We ran hybrid DFT (HSE06) on BaCa2C3N6 (C2/m) and found that its calculated VBM–CBM gap is 4.55 eV.

When HgZn5O6 (C2/m, no. 12) is calculated with hybrid DFT (HSE06), the calculated VBM–CBM gap is 1.12 eV.